First-principles data

V solute at the Σ11 (332)/[1-10] symmetrical tilt grain boundary of bcc Mo, A = 0.93 nm² per solute by DFT (PBEsol) (remark: only its sign in r2SCAN was checked against measurements) → effect of solute on work of separation, per solute atom, Rice-Wang (positive = cohesion-enhancing, negative = embrittling), ground-state solute site on either fracture surface -0.17 eV
Y at the (10-12)[1-210] symmetric tilt grain boundary in hcp Ru, one solute atom per 0.69 nm² by RPBE (remark: only its sign in r2SCAN was checked against measurements) → free-surface minus interface segregation energy per solute atom (Rice-Wang, negative = embrittling), with the solute at its as-cleaved surface site -0.84 eV
Zn at the Σ3 symmetric tilt boundary with (111) boundary plane and [1-10] tilt axis in fcc Rh, A = 0.75 nm² per solute by r2SCAN meta-GGA (remark: only its sign was checked against measurements; the host has moments that may be an artifact) → effect of solute on work of separation, per solute atom, Rice-Wang (positive = cohesion-enhancing, negative = embrittling), ground-state solute site on either fracture surface -0.44 eV, change in the Griffith work of interfacial separation due to the solute (most stable site on either fracture surface) -0.09 J m⁻²